Computed values

MoO2(acac)2 adsorbed on Mo(321), acac: acetylacetonate by detailed balance with unit sticking on RPBE//rev-vdW-DF2 (remark: the same calculation in rev-vdW-DF2 missed its lab check on binding energies; some starts fell apart, so it may be short-lived) -> log10 of the desorption rate constant in s⁻¹ at 200 °C -14.2, log10 of the desorption rate constant in s⁻¹ at 300 °C -7.9, log10 of the desorption rate constant in s⁻¹ at 400 °C -3.6